Simulation summary

Crystal; Space group; Method; Result
SrIr₂As₂; I4/mmm, No. 139; r²SCAN; "electric field gradient (EFG) V_zz at iridium nuclei 5.12 ×10²¹ V/m²; Ir quadrupolar asymmetry parameter η_Q 0.00"
Zr2FeIr3; R-3m; r²SCAN; "electric field gradient (EFG) V_zz at iridium nuclei -21.0 ×10²¹ V/m²; Ir quadrupolar asymmetry parameter η_Q 0.62; unsigned quadrupole coupling constant (QCC) of Ir 415 MHz; highest Ir NQR frequency 220 MHz"